DFT results

formula	space group	system	theory	remark	result
rhombohedral Hg7Se6Te	No. 160	-	r²SCAN	-	wavenumber of the lowest-lying optical phonon at the Brillouin zone centre (negative if imaginary) 12.81 cm^-1
orthorhombic ScNiC2	No. 38	-	PBEsol	-	Poisson's ratio (Voigt–Reuss–Hill average) 0.262; longitudinal sound velocity vl (polycrystalline) 7.992 km s⁻¹; transverse elastic wave velocity in the polycrystal 4.537 km s⁻¹; Debye temperature derived from elastic moduli 689.4 K
rhombohedral KBa2TlI6	No. 146	-	PBEsol+D3	-	theoretical lowest direct band-gap energy E_dir 4.059 eV
rhombohedral YGaO3	No. 155	-	PBEsol	-	B0 173 GPa
tetragonal Au2PtIn	No. 139	-	SCAN	-	theoretical band gap 0.0 eV
cubic Li3Ga	No. 225	(110)-plane biaxial strain: -3.6%	LDA	without LO-TO splitting	ω_max(Γ) 454 cm^-1
cubic AuRhCuZn	No. 216	-	r²SCAN	-	room-temperature resistivity 4 micro-ohm cm
Rb2KAu3Bi2	R-3m	-	LDA	-	effective mass of electrons 0.23 m0
orthorhombic MgZn2S2Se	No. 44	-	LDA	doubtful: it includes the strain energy of another functional's geometry	ΔEf -0.9 eV atom⁻¹
MgZnSiO4	Cmc21	-	r2SCAN+D4	doubtful: the cell and its end members may not have kept one structure	ΔH_mix relative to Mg2SiO4 (Cmc21) and Zn2SiO4 (Cmc21) 1.285 meV per atom
Al3BN2P2	Cm	-	HSE06	-	theoretical lowest direct band-gap energy E_dir 1.182 eV; direction-averaged hole mass mh (harmonic mean) 0.384 m0
rhombohedral La3FeBi	No. 160	-	r²SCAN	-	average volume per atom 29 Å3/atom
NbVWSi6	Fmm2	-	PET-MAD-S 1.6 (machine-learned potential)	-	ΔEf -0.4 eV atom⁻¹
Heusler Co2MnSb	-	external pressure of 1.5 GPa	PBEsol	without LO-TO splitting	ω_max(Γ) 244 cm^-1
tetragonal SbTe	No. 139	-	PBEsol+SOC	-	near-Fermi-level density of states (DOS, window half-width ≈ 0.2 eV) 0.422 states/eV per atom; average vF 10.50 10⁵ m/s
orthorhombic BeCdSe2	No. 26	-	PBEsol	-	effective mass of electrons 0.15 m0